Compound & Symmetry & Case & Method & Lowest optical phonon at the zone centre (negative if imaginary) [cm⁻¹] \\
\hline
damiaoite (In2Pt) & - & (111)-plane biaxial strain: +1.2% & HSE06 hybrid DFT & 128.7 \\
AgIn2PSe2 & I-4m2 & +0.5% biaxial strain in the (001) plane & HSE06 hybrid DFT & 36.09 \\